DFT results

formula; space group; case; functional; mean electronic relative permittivity; long-wavelength refractive index (mean over directions); observed
CaC2 (calcium carbide); P-1; started as P-1 (form 1); PBEsol; 4.179; 2.044; CaC2 (phase not stated): refractive index = 1.75 (at 589 nm, tetragonal form)